First-principles data

crystal; case; theory; remark; Δγ_GB (specific resistance change from the clean GB) [fΩ m²]; AR [fΩ m²]; mean electron reflection probability [%]; area-normalised Landauer conductance, G/A [×10¹⁵ S/m²]
Ru substituting for Mo at the (112)[1-10] symmetric tilt grain boundary in C11b MoSi2; 2.44 solute atoms per nm²; r2SCAN + Landauer transport; "this method missed its lab check on pure metals' clean boundaries; may not be converged; sensitive to the cell, as the crystal has few channels"; 19.4; 34.3; 81.7; 0.02383
Mn in place of Si at the (101) twin boundary in C54-phase TiSi2; areal solute density 1.24 atoms/nm², lattice parameters ordered a < b < c; r2SCAN + Landauer transport; "this method missed its lab check on pure metals' clean boundaries; what a magnetic solute adds depends strongly on the functional; may not be converged"; 0.234; 1.22; 43.9; 0.3609